Q: What does hybrid DFT (HSE06) give for the Sr–F complex (SrLa–FO) in rhombohedral perovskite LAO (remark: shallow levels aren't counted)?
A: The maximum stable defect charge q is 1 e and the lowest stable charge state q_min is 0 e.